With rev-vdW-DF2, we obtain for an antiparallel bilayer of CdBr2 on InSe sliding from AbbA BaC to AbbA CbA stacking (stacking written from the bottom layer up, anion sites capitalized, lattice mismatch fully accommodated by strain) (remark: not checked against measurements; sensitive to the choice of valence shells) an interlayer binding energy (in AbbA CbA stacking) of 13.78 meV/Å², a sliding barrier (out of AbbA CbA stacking) of 17.53 meV per unit cell, a sliding barrier per area (out of AbbA CbA stacking) of 1.256 meV/Å², a sliding barrier (out of AbbA BaC stacking) of 14.06 meV per unit cell and a peak interlayer shear stress (out of AbbA CbA stacking) of 270 MPa.
Calculations on a 5-layer stack of MoS2 in AbA CaC AbA BaB AcA stacking (stacking sequence read from the bottom up, capital letters denote anions) with DFT-LDA (remark: not checked against measurements; the LDA lacks long-range dispersion) yield an interlayer binding energy E_b per interface of 12.65 meV/Å².
Calculations on a 4-layer stack of InSe in AbbA BaaB AbbA BaaB stacking (stacking sequence read from the bottom up, capital letters denote anions) with DFT-LDA (remark: not checked against measurements; the LDA lacks long-range dispersion) yield an interlayer binding energy E_b per interface of 9.81 meV/Å².
With optB86b-vdW, we obtain for parallel-stacked bilayer WS2 along the AbA BcB → AbA CaC sliding path (with -1% biaxial strain applied, stacking notation starts at the bottom, capitals mark anions) (remark: not checked against measurements; sensitive to the choice of valence shells) a layer-layer binding energy of 24.96 meV/Å², a sliding activation barrier E_a of 13.95 meV per unit cell, a lateral sliding barrier divided by the in-plane cell area of 1.637 meV/Å² and a maximum interlayer shear stress of 458 MPa.
With optB86b-vdW, we obtain for the ML HfSe2/ML In2S3 vdW heterostructure (In2S3 in the polar α-In2Se3 phase) (1×1 polar layer strained to the 1×1 HfSe2 lattice, with its polarization and tetrahedrally coordinated side toward the overlayer) (remark: not checked against measurements) a layer-layer binding energy of 21.01 meV/Å² and a van der Waals gap (distance between facing atomic planes) of 3.000 Å.
Calculations on a stack of α-In2Se3 (fourfold side down), α-In2Se3 (fourfold side down) and α-In2Se3 (fourfold side up) (bottom to top) in AbBcA CbBaC AcBbA stacking (stacking sequence read from the bottom up, capital letters denote anions) with r2SCAN+rVV10 (remark: not checked against measurements; rough, as the gap is nearly or fully closed) yield an interlayer binding energy E_b per interface of 15.85 meV/Å², a potential step (top vacuum minus bottom vacuum) of -1077.4 mV and a perpendicular 2D polarization P_⊥ (positive from bottom to top) of -9.540 pC/m.
Calculations on a three-layer MoS2/WS2/MoS2 vdW heterostack with stacking order AbA-BcB-CbC (lowest layer first) (stacking written from the bottom layer up, anion sites capitalized, lattice mismatch fully accommodated by strain) with DFT-LDA (remark: not checked against measurements; the LDA lacks long-range dispersion) yield an interlayer binding energy E_b per interface of 12.51 meV/Å².
Calculations on monolayer SnSe2 on a polar monolayer of CuInP2Se6 (√3×√3 on 1×1 cells, rotated by 30°, the polar layer strained to fit, the polar layer's dipole away from SnSe2, which lies on its side without the Cu) with rev-vdW-DF2 (remark: not checked against measurements) yield a layer-layer binding energy of 17.66 meV/Å², a van der Waals gap (distance between facing atomic planes) of 3.010 Å and a change in electrostatic potential from the vacuum below to the vacuum above of -0.440 V.
With DFT-LDA, we obtain for a parallel bilayer of GaS sliding from AbbA BccB to AbbA CaaC stacking (sites lettered from the bottom, anions in capitals) (remark: not checked against measurements; the LDA lacks long-range dispersion) a layer-layer binding energy of 8.49 meV/Å².
Calculations on 1L-PtS2 on polar 1L α-In2Se3 (2×2 PtS2 on the tetrahedral side of a √3×√3 polar layer strained to match, 30° twist, P toward PtS2) with rev-vdW-DF2 (remark: not checked against measurements) yield a layer-layer binding energy of 13.66 meV/Å², a van der Waals gap (distance between facing atomic planes) of 3.270 Å and a change in electrostatic potential from the vacuum below to the vacuum above of 1.013 V.
With DFT-LDA, we obtain for a parallel bilayer of PtSe2 on SnS2 sliding from AbC AbC to AbC BcA stacking (sites lettered from the bottom, anions in capitals, strained to a common lattice) (remark: not checked against measurements; the LDA lacks long-range dispersion) an interlayer binding energy (in AbC AbC stacking) of 13.80 meV/Å².
With optB86b-vdW, we obtain for monolayer H-WTe2 on a polar monolayer of α-In2Se3 (2×2 on √3×√3 cells, rotated by 30°, the polar layer strained to fit, the polar layer's dipole towards H-WTe2, which lies on its fourfold side) (remark: not checked against measurements) a layer-layer binding energy of 17.79 meV/Å², a van der Waals gap (distance between facing atomic planes) of 3.570 Å and a change in electrostatic potential from the vacuum below to the vacuum above of 1.272 V.
Calculations on an antiparallel bilayer of MgCl2 on H-MoTe2 sliding from AbA BaC to AbA CbA stacking (stacking written from the bottom layer up, anion sites capitalized, lattice mismatch fully accommodated by strain) with rev-vdW-DF2 (remark: not checked against measurements; sensitive to the choice of valence shells) yield an interlayer binding energy for AbA BaC stacking of 15.07 meV/Å², an E_barrier for sliding from AbA BaC of 12.61 meV per unit cell, an interlayer slip barrier per unit area from the AbA BaC-stacked structure of 1.150 meV/Å², a sliding barrier (out of AbA CbA stacking) of 6.23 meV per unit cell and a max. interlayer shear stress (initial stacking AbA BaC) of 253 MPa.
With DFT-LDA, we obtain for a parallel bilayer of SnS2 on H-MoTe2 sliding from AbA BcA to AbA CaB stacking (sites lettered from the bottom, anions in capitals, strained to a common lattice) (remark: not checked against measurements; rough, as the gap is nearly or fully closed; the LDA lacks long-range dispersion) an interlayer binding energy (in AbA BcA stacking) of 14.43 meV/Å².
Calculations on AbA/CaC/AbA/BcB-stacked 4-layer WSe2 (stacking sequence read from the bottom up, capital letters denote anions) with r2SCAN+rVV10 (remark: not checked against measurements) yield an interlayer binding energy E_b per interface of 21.81 meV/Å².
With DFT-LDA, we obtain for a 4-layer stack of BN in Ab Ca Bc Cb stacking (sites lettered from the bottom, anions in capitals) (remark: not checked against measurements; the LDA lacks long-range dispersion) an interlayer binding energy E_b per interface of 10.21 meV/Å².
With DFT-LDA, we obtain for an antiparallel bilayer of CdI2-type ZnCl2 on H-MoTe2 sliding from AbA BaC to AbA CbA stacking (stacking written from the bottom layer up, anion sites capitalized, lattice mismatch fully accommodated by strain) (remark: not checked against measurements; the LDA lacks long-range dispersion) an interlayer binding energy for AbA BaC stacking of 8.61 meV/Å².
With optB86b-vdW, we obtain for monolayer WS2 on a polar monolayer of CuInP2Se6 (2×2 on 1×1 cells, the polar layer strained to fit, the polar layer's dipole towards WS2, which lies on its side with the Cu) (remark: not checked against measurements) a layer-layer binding energy of 21.65 meV/Å², a van der Waals gap (distance between facing atomic planes) of 3.300 Å and a change in electrostatic potential from the vacuum below to the vacuum above of 0.277 V.
Calculations on a parallel bilayer of GaSe sliding from AbbA BccB to AbbA CaaC stacking (sites lettered from the bottom, anions in capitals) with optB86b-vdW (remark: not checked against measurements; sensitive to the choice of valence shells) yield a layer-layer binding energy of 18.64 meV/Å², a sliding activation barrier E_a of 14.69 meV per unit cell, a lateral sliding barrier divided by the in-plane cell area of 1.192 meV/Å² and a maximum interlayer shear stress of 276 MPa.
Calculations on a parallel bilayer of PtS2 sliding from AbC AbC to AbC BcA stacking (stacking sequence read from the bottom up, capital letters denote anions) with optB86b-vdW (remark: not checked against measurements; sensitive to the choice of valence shells) yield an interlayer binding energy (in AbC AbC stacking) of 25.23 meV/Å², a sliding barrier (out of AbC AbC stacking) of 52.25 meV per unit cell, a sliding barrier per area (out of AbC AbC stacking) of 4.804 meV/Å², a sliding barrier (out of AbC BcA stacking) of 7.98 meV per unit cell and a peak interlayer shear stress (out of AbC AbC stacking) of 1129 MPa.
Calculations on a 4-layer MoSe2 vdW stack with AbA/BcB/CaC/AcA interlayer registry (stacking sequence read from the bottom up, capital letters denote anions) with DFT-LDA (remark: not checked against measurements; the LDA lacks long-range dispersion) yield an interlayer binding energy E_b per interface of 13.14 meV/Å².
With rev-vdW-DF2, we obtain for a 0°-twist heterobilayer with HfS2 above GaS shifted laterally from AbbA BcA to AbbA CaB stacking (stacking written from the bottom layer up, anion sites capitalized, lattice mismatch fully accommodated by strain) (remark: not checked against measurements; sensitive to the choice of valence shells) an interlayer binding energy (in AbbA BcA stacking) of 17.38 meV/Å², a sliding barrier (out of AbbA BcA stacking) of 18.83 meV per unit cell, a sliding barrier per area (out of AbbA BcA stacking) of 1.669 meV/Å², a sliding barrier (out of AbbA CaB stacking) of 7.20 meV per unit cell and a peak interlayer shear stress (out of AbbA BcA stacking) of 350 MPa.
Calculations on a stack of α-In2Se3-type Ga2Se3 (fourfold side down), α-In2Se3-type Ga2Se3 (fourfold side down) and α-In2Se3-type Ga2Se3 (fourfold side up) (bottom to top) in AbBcA BcCaB CbAaC stacking (sites lettered from the bottom, anions in capitals) with DFT-LDA (remark: not checked against measurements; rough, as the gap is nearly or fully closed; the LDA lacks long-range dispersion) yield an interlayer binding energy E_b per interface of 10.51 meV/Å².
With optB86b-vdW, we obtain for an antiparallel-stacked SnSe2 bilayer (interlayer sliding, AbC AcB → AbC BaC) (with +2% biaxial strain applied, stacking notation starts at the bottom, capitals mark anions) (remark: not checked against measurements; sensitive to the choice of valence shells) a layer-layer binding energy of 21.73 meV/Å², a sliding activation barrier E_a of 30.75 meV per unit cell, a lateral sliding barrier divided by the in-plane cell area of 2.325 meV/Å² and a maximum interlayer shear stress of 518 MPa.